First-principles data

compound  space group  theory  result
Mo₃Zn₃N  Fd3̄m, No. 227  r²SCAN  elastic constant C11 394 GPa; elastic constant C12 153 GPa; elastic constant C44 126 GPa
Rb4U3O8(AsO4)2  P21/m  r²SCAN  elastic constant C44 32.1 GPa; elastic constant C55 16.0 GPa; elastic constant C66 14.5 GPa; elastic constant C15 1.7 GPa; elastic constant C25 1.7 GPa; elastic constant C35 -1.6 GPa
Ba₄PtZn₃  Pmm2, No. 25  r²SCAN  elastic constant C11 44.5 GPa; elastic constant C12 19.7 GPa; elastic constant C13 17.7 GPa; elastic constant C22 34.6 GPa; elastic constant C23 18.8 GPa; elastic constant C33 21.3 GPa
Ca₃Cr₃N₅  P1̄, No. 2  r²SCAN  elastic constant C24 0.3 GPa; elastic constant C25 -9.7 GPa; elastic constant C26 19.4 GPa; elastic constant C34 -2.9 GPa; elastic constant C35 -18.5 GPa; elastic constant C36 0.6 GPa
ZrGeTe₃Se  Cmc2₁, No. 36  r²SCAN+rVV10  elastic constant C44 20.9 GPa; elastic constant C55 21.8 GPa; elastic constant C66 12.7 GPa
AgIrS₂  R3̄m, No. 166  r²SCAN  elastic constant C11 164 GPa; elastic constant C12 63.3 GPa; elastic constant C13 74.2 GPa; elastic constant C33 251 GPa; elastic constant C44 9.9 GPa; elastic constant C14 -1.3 GPa
Ni₂RuInB  P4/mmm, No. 123  r²SCAN  elastic constant C11 361 GPa; elastic constant C12 120 GPa; elastic constant C13 104 GPa; elastic constant C33 435 GPa; elastic constant C44 76.1 GPa; elastic constant C66 66.5 GPa
Ca₄HoO(BO₃)₃  Cm, No. 8  r²SCAN  elastic constant C11 184 GPa; elastic constant C12 71.8 GPa; elastic constant C13 85.7 GPa; elastic constant C22 187 GPa; elastic constant C23 72.3 GPa; elastic constant C33 170 GPa
BaPd₄Ag₈  I4/mmm, No. 139  r²SCAN  elastic constant C11 167 GPa; elastic constant C12 43.4 GPa; elastic constant C13 73.4 GPa; elastic constant C33 149 GPa; elastic constant C44 26.1 GPa; elastic constant C66 14.9 GPa
Cs₂Ag₂ZrTe₄  C222, No. 21  r²SCAN+rVV10  elastic constant C11 44.6 GPa; elastic constant C12 15.5 GPa; elastic constant C13 11.0 GPa; elastic constant C22 31.1 GPa; elastic constant C23 15.9 GPa; elastic constant C33 45.4 GPa
Ba₂ZnGa  P2₁/m, No. 11  r²SCAN  elastic constant C46 1.9 GPa
Au₆In₂Si  R3̄m, No. 166  r²SCAN  elastic constant C11 143 GPa; elastic constant C12 97.8 GPa; elastic constant C13 90.1 GPa; elastic constant C33 144 GPa; elastic constant C44 21.6 GPa; elastic constant C14 3.8 GPa
calcium silicon nitride  P2₁/c, No. 14  r²SCAN  elastic constant C44 52.6 GPa; elastic constant C55 59.7 GPa; elastic constant C66 28.8 GPa; elastic constant C15 12.5 GPa; elastic constant C25 11.7 GPa; elastic constant C35 -30.5 GPa
CaAgPdF6  C2/c  r²SCAN  elastic constant C11 84.3 GPa; elastic constant C12 52.0 GPa; elastic constant C13 36.1 GPa; elastic constant C22 93.5 GPa; elastic constant C23 37.8 GPa; elastic constant C33 33.7 GPa
GaP3O9  P21/c  r²SCAN  elastic constant C46 -0.9 GPa
Li₁₀B₁₄O₂₅Cl₂  F23, No. 196  r²SCAN  elastic constant C11 200 GPa; elastic constant C12 60.2 GPa; elastic constant C44 89.3 GPa